Task: estimate the DFT (PBEsol) result for BaSrRhO₃ (space group C2/m).
Answer: calculated bandgap energy 0.00 eV

Task: estimate the HSE06 hybrid DFT result for Sc₂Co₃In (space group P6₃/mmc) (remark: doubtful: it relaxed to a cell whose proportions differ from the given one's by over 8%).
Answer: calculated bandgap energy 0.00 eV